Simulation summary

[DFT (PBEsol)] Ba2S3 (I41md), (110) surface, 4.2 Å film: calculated bandgap energy = 1.72 eV
[HSE06@PBE] ordered Ga0.5Al0.5N (11-20) (P3m1, No. 156), 9.4 Å film: calculated bandgap energy = 3.62 eV